{"compound": "Ti3Sn", "space_group": "Pm-3m", "system": "Sn-site Be, substituted fraction x = 1/8", "method": "PET-MAD-S 1.6 (machine-learned potential)", "substitution energy [eV]": 1.30}
{"compound": "CaCuF5", "space_group": "C2/c", "system": "Ca-site Y, substituted fraction x = 1/4", "method": "r2SCAN+D3(BJ)-ATM", "remark": "not the ground state; doubtful: it includes the strain energy of another functional's geometry", "substitution energy [eV]": -4.36}